Computed values

According to r2SCAN+rVV10, GeTe(11-20) [R3m] with a Na(110) [Im-3m] overlayer (remark: this method failed a lab check: work of separation) has a work per unit area to separate the interface into two free surfaces of 0.905 J/m².
At the r2SCAN+rVV10 with HSE06 band edges level, a film of NaBr(110) [Fm-3m] on RbO(001) [Immm] shows a valence band offset E_v(NaBr) − E_v(RbO) of -4.09 eV and a conduction band offset E_c(NaBr) − E_c(RbO) of -2.25 eV.
At the r2SCAN+rVV10 with HSE06 band edges level, a film of Cu2CdSiTe4(001) [I-42m] on CuPN2(101) [I-42d] shows a valence band offset E_v(Cu2CdSiTe4) − E_v(CuPN2) of 0.883 eV and a conduction band offset E_c(Cu2CdSiTe4) − E_c(CuPN2) of -1.27 eV.
According to r2SCAN+rVV10, Fe4N(100) [Pm-3m] with an Y4C5(100) [Pbam] overlayer has a work per unit area to separate the interface into two free surfaces of 2.52 J/m², a shortest distance across the interface of 1.99 angstrom and a ΔΦ (Y4C5 relative to Fe4N) of -0.766 eV.
At the r2SCAN+rVV10 level, P-3m1 SnSe2(0001) on Fm-3m PbSe(111) shows a work per unit area to separate the interface into two free surfaces of 0.256 J/m², a shortest distance across the interface of 3.18 angstrom and an interfacial dipole of 0.991 eV.
At the r2SCAN+rVV10 with HSE06 band edges level, B-type pentoxide-type Nb2O5(111) covered by Mo(110) shows an n-SBH of 0.480 eV.
According to r2SCAN+rVV10, SrSnO3(010) [Pnma] with a SrRuO3(010) [Pnma] overlayer (remark: this method failed a lab check: work of separation) has a work per unit area to separate the interface into two free surfaces of 3.16 J/m².
According to r2SCAN+rVV10, CaO(100) [Fm-3m] with a BaMg2Bi2(0001) [P-3m1] overlayer, fit 2 has a work per unit area to separate the interface into two free surfaces of 0.866 J/m², a shortest distance across the interface of 1.99 angstrom and an interfacial dipole of 2.32 eV.
At the r2SCAN level, Ti3Tl deposited on ZrO2 (remark: a learned potential made the glass) shows a metal work function after separation from the dielectric of 3.51 eV and an unrelaxed work of adhesion of 2.92 J/m².
According to r2SCAN+rVV10 with HSE06 band edges, a film of BN(0001) [P6_3/mmc] on RbSmSe2(0001) [R-3m] (remark: 4f levels left out) has a valence band offset E_v(BN) − E_v(RbSmSe2) of -4.32 eV and a conduction band offset E_c(BN) − E_c(RbSmSe2) of -1.31 eV.
According to r2SCAN+rVV10 with HSE06 band edges, an Ir(111) [Fm-3m]/BaS(100) [Fm-3m] Schottky contact (remark: this method failed a lab check: a barrier's change between two metals on one substrate) has an n-SBH of 0.887 eV and a p-SBH of 2.18 eV.
At the r2SCAN+rVV10 with HSE06 band edges level, a film of NiFe2O4(100) [Imma] [spinel (110)] on GaAs(110) [F-43m] shows a valence band offset E_v(NiFe2O4) − E_v(GaAs) of -1.51 eV and a conduction band offset E_c(NiFe2O4) − E_c(GaAs) of -0.306 eV.
At the r2SCAN level, Ba3V2O8 in R-3m shows an in-plane strain for the best match to a 4H-SiC(0001) substrate without symmetry breaking of 6.3 %, a minimum matching area on 4H-SiC(0001) within 2% lattice mismatch of 205 Å², an in-plane strain for the best simple match to a 4H-SiC(0001) substrate without symmetry breaking of 6.3 % and an ε_misfit on 4H-SiC(0001) (best simple lattice match) of 6.3 %.
According to r2SCAN+rVV10, AgScO2(01-12) [R-3m] with an Ir(111) [Fm-3m] overlayer (remark: this method failed a lab check: work of separation) has a work per unit area to separate the interface into two free surfaces of 1.55 J/m².
At the r2SCAN level, Sb on top of CdSe(0001) shows an interfacial energy γ of 0.378 J/m².
According to r2SCAN+rVV10, BaTiO3(100) [P4mm] with a Ba2ZrO4(001) [I4/mmm] overlayer has a work per unit area to separate the interface into two free surfaces of 2.93 J/m², a shortest distance across the interface of 1.96 angstrom and an interfacial dipole of -3.40 eV.